Simulation summary

Formula  Symmetry  Case  Functional  Result
Cs3RbCu2P2  Pm  -2.4% biaxial strain in the (100) plane  DD-RSH-CAM  theoretical smallest direct gap 2.169 eV
Al3N2P  Imm2, no. 44  +0.8% biaxial strain in the (001) plane  PBEsol  E_strain 1.011 meV atom⁻¹; average in-plane normal stress (+ tensile, − compressive) 1.510 GPa
ordered W0.375Mo0.625  Im-3m, no. 229  -  PBEsol  average DOS within approximately ±0.2 eV of the Fermi level 0.560 states/eV per atom; Voigt–Reuss–Hill shear modulus 138.7 GPa; VRH-averaged elastic modulus E 360.2 GPa; single-crystal elastic constant C11 521.7 GPa; single-crystal elastic constant C12 186.9 GPa; single-crystal elastic constant C44 122.2 GPa
TiSn3O8  Immm, no. 71  -  HSE06  average volume per atom 12 Å³/atom
TiSi4TaC6  P3m1, no. 156  +2.4% biaxial strain in the (10-10) plane  PET-OMAD-S (machine-learned potential)  average volume per atom 12 Å³/atom
ordered Mg0.25Cd0.25Hg0.5Se  Pm, no. 6  -  PET-MAD-S 1.6 (machine-learned potential)  K0 47 GPa
NbVW  I4mm, no. 107  -  HSE06  E_form 0.0 eV/atom
ordered Ta0.5Nb0.5N  Pmm2, no. 25  -  PBEsol  Debye temperature from elastic constants 680.2 K